First-principles data

Compound	Symmetry	Theory	Result
TiMnIrRu	P42/mmc	PET-OMat-S (machine-learned potential)	GH 87.96 GPa; Hill-averaged Young's modulus 231.8 GPa; C11 336.8 GPa; C12 105.2 GPa; C13 187.0 GPa; C33 273.0 GPa
Ag2MnSiSe4	I-4	PET-OMat-S (machine-learned potential)	C44 19.69 GPa; largest normal-mode wavenumber at the simulation cell's Brillouin-zone center 388.9 cm⁻¹; isotropic Poisson ratio (VRH) 0.363; polycrystalline longitudinal sound velocity 3.741 km s⁻¹; transverse sound velocity vt of the polycrystalline aggregate 1.734 km s⁻¹; θD from elastic constants 198.1 K
AuMnS2	P2/c	PBEsol	average Mn-site bond length (6 nearest neighbors) 2.285 Å
CdTiPt6	P4/mmm	PET-OMat-S (machine-learned potential)	formation energy -0.58 eV/atom